First-principles data

At the DFT-r2SCAN level, Bi substituting for S (site 1 of 5) in a sheet of TiSn4S5Se5 (1 in 10) (remark: doubtful) shows a net spin moment of the cell of 0.333 μB and a largest spin moment on one atom of 0.246 μB.
According to DFT-r2SCAN, the Ge_Cu defect in chalcopyrite copper aluminium disulphide (on 1 of 10 sublattice sites) has a net spin moment of the cell of 1 μB and a largest spin moment on one atom of 0.276 μB.
According to r²SCAN+rVV10, the P_Zn defect in zinc blende ZnSe (on 1 of 16 sublattice sites) has a net spin moment of the cell of 0.998 μB and a largest spin moment on one atom of 0.427 μB.
According to DFT-PBEsol, the Ni_Zn defect in ilmenite-type zinc metagermanate in R-3 (on 1 of 8 sublattice sites) has a net spin moment of the cell of 2 μB and a largest spin moment on one atom of 1.572 μB.
According to mTASK, Bi substituting for Ca in rock-salt CaO in Fm-3m (1 in 16) has a net spin moment of the cell of 1 μB and a largest spin moment on one atom of 0.389 μB.
At the PBEsol+D3(BJ) level, Ga substituting for Si (next to 6 Ca and 3 Sr) in SrCaSi in P31m (1 in 9) (remark: doubtful) shows a net spin moment of the cell of 0.003 μB and a largest spin moment on one atom of 0.000 μB.
According to DFT (LDA), the neutral Va_P defect (site 2 of 8) in In₃Ga₄AlP₈ in Pm (32-atom simulation cell) (remark: doubtful) has a net spin moment of the cell of 0.461 μB and a largest spin moment on one atom of 0.041 μB.
According to r²SCAN+rVV10, the Si_N defect in cubic antiperovskite Sr₃NBi (on 1 of 7 sublattice sites) (remark: doubtful) has a net spin moment of the cell of 0.185 μB and a largest spin moment on one atom of 0.067 μB.
At the LAK level, the neutral Ir_Li defect (site 2 of 2) in Li₃IrO₄ in P-1 (32-atom simulation cell) (remark: doubtful: the moment doesn't fit the electron count, so bands are partly filled on this k-mesh) shows a net spin moment of the cell of 1.038 μB and a largest spin moment on one atom of 1.169 μB.
At the rVV10 level, the Te_Br defect in NbOCl₂Br in C2 (on 1 of 6 sublattice sites) shows a net spin moment of the cell of 1 μB and a largest spin moment on one atom of 0.466 μB.
According to DFT-PBEsol, the Bi_Mg defect (site 1 of 2) in ordered Mg₀.₅Cd₀.₅Te in R3m (on 1 of 8 sublattice sites) has a net spin moment of the cell of 0.926 μB and a largest spin moment on one atom of 0.325 μB.
At the r²SCAN+D3(BJ)-ATM level, Sb substituting for Te (next to 2 Ba and 2 La) in BaLa2Te4 in Cmcm (1 in 16) shows a net spin moment of the cell of 1 μB and a largest spin moment on one atom of 0.504 μB.